Calculated properties

Au1 Ca6 Rh1 Sr2 (#225)
functional: DFT (r2SCAN)
elastic shear modulus: 13.9 GPa
Young's modulus of elasticity: 35.3 GPa
Poisson coefficient: 0.27
density: 3.12 g/cm^3
bulk modulus: 25.9 GPa
universal elastic anisotropy (A_U): 0.29

Sc4Mg3Ga (P4/mmm)
functional: DFT (r2SCAN)
elastic shear modulus: 32.2 GPa
Young's modulus of elasticity: 81.3 GPa
Poisson coefficient: 0.26
density: 3.04 g/cm^3
bulk modulus: 57.1 GPa
universal elastic anisotropy (A_U): 4.6

Ga2 Sc2 Zr1 (#127)
functional: DFT (r2SCAN)
elastic shear modulus: 53.9 GPa
Young's modulus of elasticity: 135 GPa
Poisson coefficient: 0.25
density: 5.27 g/cm^3
bulk modulus: 87.2 GPa
universal elastic anisotropy (A_U): 0.79

Co3 Cu2 La1 (#191)
functional: DFT (r2SCAN)
elastic shear modulus: 48.7 GPa
Young's modulus of elasticity: 128 GPa
Poisson coefficient: 0.31
density: 8.21 g/cm^3
bulk modulus: 115 GPa
universal elastic anisotropy (A_U): 0.12

P3 Pd4 Zr3 (#62)
functional: DFT (r2SCAN)
elastic shear modulus: 75.6 GPa
Young's modulus of elasticity: 199 GPa
Poisson coefficient: 0.31
density: 8.32 g/cm^3
bulk modulus: 178 GPa
universal elastic anisotropy (A_U): 0.23

CuInZrSe3 (P21/m)
functional: DFT (r2SCAN)
elastic shear modulus: 20.9 GPa
Young's modulus of elasticity: 52.7 GPa
Poisson coefficient: 0.26
density: 5.72 g/cm^3
bulk modulus: 34.5 GPa
universal elastic anisotropy (A_U): 0.89

Mg1 Ni4 Si2 (#140)
functional: DFT (r2SCAN)
elastic shear modulus: 47.7 GPa
Young's modulus of elasticity: 131 GPa
Poisson coefficient: 0.37
density: 6.01 g/cm^3
bulk modulus: 169 GPa
universal elastic anisotropy (A_U): 1.2

Hf2 In1 N1 Zr1 (#123)
functional: DFT (r2SCAN)
elastic shear modulus: 59.9 GPa
Young's modulus of elasticity: 159 GPa
Poisson coefficient: 0.32
density: 10.7 g/cm^3
bulk modulus: 149 GPa
universal elastic anisotropy (A_U): 0.89

Ba5 Ho8 Mn4 O21 (#87)
functional: r²SCAN+U
elastic shear modulus: 62.8 GPa
Young's modulus of elasticity: 162 GPa
Poisson coefficient: 0.29
density: 7.80 g/cm^3
bulk modulus: 127 GPa
universal elastic anisotropy (A_U): 0.41

As2 Nb1 Si2 V1 (#99)
functional: DFT (r2SCAN)
elastic shear modulus: 112 GPa
Young's modulus of elasticity: 271 GPa
Poisson coefficient: 0.21
density: 6.36 g/cm^3
bulk modulus: 158 GPa
universal elastic anisotropy (A_U): 0.17

Bi1 Hf1 (#59)
functional: r²SCAN+rVV10
elastic shear modulus: 25.3 GPa
Young's modulus of elasticity: 64.2 GPa
Poisson coefficient: 0.27
density: 12 g/cm^3
bulk modulus: 38.3 GPa
universal elastic anisotropy (A_U): 2.6

La2Ru2CP2 (C2/m)
functional: DFT (r2SCAN)
elastic shear modulus: 63.3 GPa
Young's modulus of elasticity: 163 GPa
Poisson coefficient: 0.29
density: 7.14 g/cm^3
bulk modulus: 126 GPa
universal elastic anisotropy (A_U): 0.52

Ag2 F8 Fe1 Sr1 (#10)
functional: r²SCAN+U
elastic shear modulus: 17.6 GPa
Young's modulus of elasticity: 46.4 GPa
Poisson coefficient: 0.32
density: 4.95 g/cm^3
bulk modulus: 30.2 GPa
universal elastic anisotropy (A_U): 3.8

double perovskite strontium yttrium ruthenate
functional: DFT (r2SCAN)
elastic shear modulus: 72.1 GPa
Young's modulus of elasticity: 186 GPa
Poisson coefficient: 0.29
density: 5.60 g/cm^3
bulk modulus: 150 GPa
universal elastic anisotropy (A_U): 0.30

Ir2 Pt2 Rh4 W1 (#12)
functional: DFT (r2SCAN)
elastic shear modulus: 158 GPa
Young's modulus of elasticity: 403 GPa
Poisson coefficient: 0.28
density: 17.6 g/cm^3
bulk modulus: 298 GPa
universal elastic anisotropy (A_U): 0.20

P3 S2 Te1 Y6 (#12)
functional: DFT (r2SCAN)
elastic shear modulus: 56.2 GPa
Young's modulus of elasticity: 138 GPa
Poisson coefficient: 0.23
density: 4.83 g/cm^3
bulk modulus: 84.9 GPa
universal elastic anisotropy (A_U): 0.65

Au1 Ge1 La2 (#11)
functional: DFT (r2SCAN)
elastic shear modulus: 22.4 GPa
Young's modulus of elasticity: 60.3 GPa
Poisson coefficient: 0.34
density: 8.14 g/cm^3
bulk modulus: 64.3 GPa
universal elastic anisotropy (A_U): 1.2

Al1 Ir1 Sc4 (#216)
functional: DFT (r2SCAN)
elastic shear modulus: 34.4 GPa
Young's modulus of elasticity: 91.0 GPa
Poisson coefficient: 0.32
density: 5.26 g/cm^3
bulk modulus: 85.8 GPa
universal elastic anisotropy (A_U): 0.32

Au1 Pd1 Ti6 (#200)
functional: DFT (r2SCAN)
elastic shear modulus: 63.1 GPa
Young's modulus of elasticity: 165 GPa
Poisson coefficient: 0.31
density: 7.52 g/cm^3
bulk modulus: 142 GPa
universal elastic anisotropy (A_U): 0.17

Cu1 Ni6 Zn2 (#12)
functional: DFT (r2SCAN)
elastic shear modulus: 79.2 GPa
Young's modulus of elasticity: 209 GPa
Poisson coefficient: 0.32
density: 9.14 g/cm^3
bulk modulus: 190 GPa
universal elastic anisotropy (A_U): 1.4

Au1 Si1 Sr1 Zn2 (#107)
functional: DFT (r2SCAN)
elastic shear modulus: 39.5 GPa
Young's modulus of elasticity: 101 GPa
Poisson coefficient: 0.28
density: 7.41 g/cm^3
bulk modulus: 77.5 GPa
universal elastic anisotropy (A_U): 0.24

Ag1 F6 Nb1 (#148)
functional: DFT (r2SCAN)
elastic shear modulus: 5.3 GPa
Young's modulus of elasticity: 13.8 GPa
Poisson coefficient: 0.30
density: 4.07 g/cm^3
bulk modulus: 10.9 GPa
universal elastic anisotropy (A_U): 9.9

LiO2 (lithium superoxide) (#61)
functional: DFT (r2SCAN)
elastic shear modulus: 27.5 GPa
Young's modulus of elasticity: 71.2 GPa
Poisson coefficient: 0.29
density: 2.29 g/cm^3
bulk modulus: 56.9 GPa
universal elastic anisotropy (A_U): 1.9

C12H10Na2O6P2 (C2/c)
functional: r²SCAN+rVV10
elastic shear modulus: 11.3 GPa
Young's modulus of elasticity: 29.8 GPa
Poisson coefficient: 0.32
density: 1.86 g/cm^3
bulk modulus: 19.3 GPa
universal elastic anisotropy (A_U): 4.8